Computed values

SnPb₇ (Pmm2, no. 25) / DFT (PBEsol) / DOS within ~0.2 eV of EF 0.291 states/eV per atom
CdCu₃S₄ (P4mm, no. 99) / DFT (LDA) / DOS within ~0.2 eV of EF 0.351 states/eV per atom
AgSe (F-43m) / DFT (PBEsol) / DOS within ~0.2 eV of EF 0.853 states/eV per atom / average Fermi velocity 5.252 10⁵ m/s
YCuZn (Imm2, no. 44) / DFT (LDA) / DOS within ~0.2 eV of EF 0.811 states/eV per atom
NbTe₂, 2D slab / r2SCAN+rVV10 / DOS within ~0.2 eV of EF 0.981 states/eV per atom
B₄N₂AsP (P1, no. 1), +1% uniaxial strain along [001] / GFN1-xTB (tight binding) / DOS within ~0.2 eV of EF 0.216 states/eV per atom / strain-induced change in total energy 0.579 meV atom⁻¹ / uniaxial stress (tension positive) 1.787 GPa
Ta6CN2 (P312), +2.4% uniaxial strain along [0001] / DFT (PBE) / DOS within ~0.2 eV of EF 0.294 states/eV per atom
NbMoPt6 (P-6m2), +2% uniaxial strain along [0001] / optB88-vdW / DOS within ~0.2 eV of EF 0.570 states/eV per atom / strain-induced change in total energy 5.785 meV atom⁻¹ / uniaxial stress (tension positive) 5.858 GPa